Simulation summary

Compound & Symmetry & Case & experiment & Functional & Remark & Result \\
\hline
barium oxide Ba4O3 & R-3m & under 4 GPa & - & DFT (LDA) & - & average DOS within approximately ±0.2 eV of the Fermi level 0.376 states/eV per atom \\
ordered BaMg0.75Zn0.25 & P4/mmm & - & - & DFT (r2SCAN) & - & average DOS within approximately ±0.2 eV of the Fermi level 0.812 states/eV per atom; Hill shear modulus 11.77 GPa; Hill Young's modulus E_H 28.94 GPa; elastic stiffness constant C11 27.62 GPa; elastic stiffness constant C12 11.11 GPa; elastic stiffness constant C13 14.37 GPa \\
VTaSiC3 & P3m1 & -0.5% strain applied along the [1-100] axis & - & LAK & - & average DOS within approximately ±0.2 eV of the Fermi level 0.415 states/eV per atom \\
D022 VPt3 & I4/mmm & - & VPt3 (phase not stated): ordered moment 1 μB (for V, 1.7 K, atomically ordered) & DFT (PBEsol) & - & average DOS within approximately ±0.2 eV of the Fermi level 0.936 states/eV per atom; mean Fermi velocity ⟨v_F⟩ 3.065 10⁵ m/s; spin polarisation in the vicinity of the Fermi level 26.40 %; highest spin magnetic moment among all atomic sites 0.502 μB; magnetocrystalline anisotropy energy (MAE, easy axis positive) 0.017 meV/atom; MAE per unit volume (positive for easy-axis anisotropy) 0.188 MJ/m³ \\
Tb2O3 & P-3m1 & +2% biaxial strain in the (0001) plane & - & DFT (PBEsol) & doubtful: the cells may be in different spin or electronic states, so their differences needn't come from the stated change & average DOS within approximately ±0.2 eV of the Fermi level 2.467 states/eV per atom; strain energy 6.275 meV/atom \\
titanium selenide Ti5Se4 & I4/m & under 2.5 GPa & - & DFT (PBEsol) & - & average DOS within approximately ±0.2 eV of the Fermi level 0.692 states/eV per atom \\
Li-Sn compound Li3Sn & Fm-3m & - & - & DFT (LDA) & - & average DOS within approximately ±0.2 eV of the Fermi level 0.309 states/eV per atom; mean Fermi velocity ⟨v_F⟩ 8.384 10⁵ m/s; Hill shear modulus 22.77 GPa; Hill Young's modulus E_H 55.81 GPa; elastic stiffness constant C11 46.20 GPa; elastic stiffness constant C12 27.73 GPa \\
scandium iridium palladium silicide Sc2Ir3PdSi4 & P-4m2 & - & - & DFT (PBEsol) & - & average DOS within approximately ±0.2 eV of the Fermi level 0.409 states/eV per atom; Hill shear modulus 52.99 GPa; Hill Young's modulus E_H 145.3 GPa; elastic stiffness constant C11 234.7 GPa; elastic stiffness constant C12 143.1 GPa; elastic stiffness constant C13 166.2 GPa \\
Ta-Ru-Ag-Al compound Ta3Ru3AgAl & Pmm2 & using the Mo3Ru3AgAl cell parameters & - & hybrid DFT (HSE06) & - & average DOS within approximately ±0.2 eV of the Fermi level 0.468 states/eV per atom \\
Hf-Ni-Cu compound Hf2Ni3Cu3 & R32 & using the Ti2Ni3Cu3 cell parameters & - & TPSS & - & average DOS within approximately ±0.2 eV of the Fermi level 0.414 states/eV per atom \\
hexagonal dichromium nitride & - & +3% strain applied along the [1-100] axis & - & r2SCAN-L & - & average DOS within approximately ±0.2 eV of the Fermi level 1.072 states/eV per atom; strain energy 7.856 meV/atom; longitudinal stress in uniaxial tension (+) or compression (−) 9.293 GPa \\
Ti-Mo-Fe compound Ti5Mo4Fe & P4/mmm & - & - & DFT (LDA) & - & average DOS within approximately ±0.2 eV of the Fermi level 1.355 states/eV per atom \\
Pt-Al compound Pt3Al & Pm-3m & (111) plane strained biaxially by +1% & - & DFT (LDA) & - & average DOS within approximately ±0.2 eV of the Fermi level 0.683 states/eV per atom; mean Fermi velocity ⟨v_F⟩ 3.803 10⁵ m/s \\
Co-Pd-In compound Co4Pd5In & P4/mmm & - & - & hybrid DFT (HSE06) & doubtful: the cell isn't fully relaxed & average DOS within approximately ±0.2 eV of the Fermi level 0.325 states/eV per atom; spin polarisation in the vicinity of the Fermi level -38.42 %; highest spin magnetic moment among all atomic sites 2.480 μB \\
ordered Ga0.5Al0.5Sb & P6_3mc & - & - & rev-vdW-DF2 & doubtful & average DOS within approximately ±0.2 eV of the Fermi level 0.370 states/eV per atom \\
U2Pt2Sn & P4/mbm & +4.5% shear strain between [100] and [001] & - & DFT (LDA) & - & average DOS within approximately ±0.2 eV of the Fermi level 2.861 states/eV per atom; spin polarisation in the vicinity of the Fermi level 74.86 %; highest spin magnetic moment among all atomic sites 1.541 μB \\